compound  space group  system  method  remark  result
CaTi2O4  Cmcm  Ta substituting for Ti, 1 in 12  r²SCAN+SOC  doubtful: it includes the strain energy of another functional's geometry  energy of substitution 2.25 eV
Ca2LaGa6  P6/mmm  -  r²SCAN  -  bulk modulus B_0 59 GPa
TiPt6Ga  P4/mmm  neutral Pt vacancy (next to 4 Ga and 8 Pt), 32-atom cell  r²SCAN  -  D(E) averaged from about 0.4 eV below to about 0.4 eV above E_F 0.469 states/eV per atom
Al2Ge2O7  Fd-3m  -  DFT-LDA  doubtful: it includes the strain energy of another functional's geometry  formation energy per atom -2.43 eV per atom
Al2BAs3  I-4m2  neutral V_Al defect, 30-atom cell, from the pure elements  r²SCAN  -  E_f 3.18 eV
AgNi3In  C2/m  -  GGA-PBEsol  -  formation energy per atom 0.05 eV per atom
V4AgAuS8  Cm  -  DFT-LDA  doubtful: it includes the strain energy of another functional's geometry  formation energy per atom -0.91 eV per atom
Cs2PtH4  P4_2/mnm  (100) facet, 6.1 Å film  HSE12s  -  CBM depth below vacuum 0.89 eV
Hf2ZrNi  P4/mmm  (110) facet, 8.9 Å film  HSE12  -  calculated E_gap 0.00 eV
Yb4As3  I-43d  neutral H_i defect, 28-atom cell, Yb-rich  GGA-PBEsol  -  E_f 0.51 eV
GaSnBi  -  (110) surface slab, about 12 Å thick, with Zn for the outermost Ga  HSE  -  calculated E_gap 0.00 eV
Hf3TiS8  R-3m  -  PET-OMat-S+D3(BJ) (machine-learned potential)  without LO-TO splitting  top zone-centre optical mode 340 1/cm
Ca4Ir  Pm-3m  neutral V_Ir defect, 40-atom cell  r²SCAN  -  mean outward displacement of first-shell atoms from the defect site 0.066 Å; maximum change in position of a host atom 0.066 Å
CoBr2  P-3m1  two-dimensional crystal, 4 layers  mTASK  -  magnetization M 1.00 μB per atom
Sn2Pt2S5Se3  Pm  neutral V_Se defect (site 2 of 3), 24-atom cell  GW (G0W0 from r²SCAN)  -  calculated widest gap in the density of states around E_F 0.779 eV; calculated HOMO-LUMO gap 0.779 eV
Fe4CoGa  P4/mmm  (101) facet, 10.8 Å film  r²SCAN  -  magnetization M 2.11 μB per atom